AuAl<sub>2</sub> (Fm-3m, #225), C substitutional on Al by RPBE (remark: not checked against measurements) => formation energy above that of the most favorable C site, at the Au-rich extreme where the formation energy of a native defect falls to zero 1.72 eV, formation energy above that of the most favorable C site, at the Al-rich extreme where the formation energy of a native defect falls to zero 3.40 eV, relative formation energy of C (most stable site = 0) at chemical potentials midway between the two limits 2.26 eV